First-principles data

Calculations on Sn2CaGe2 (P-3m1, No. 164) with DFT (PBEsol) yield a bulk resistivity × MFP, c direction of 35.53 10⁻¹⁶ Ω m².